Simulation summary

CuIrS₂ (P2₁/m, monoclinic), Pt substitutional on Ir (Pt_Ir), 1-in-8 replacement | SevenNet-0 (machine-learned potential) | substitution energy E_sub 0.01 eV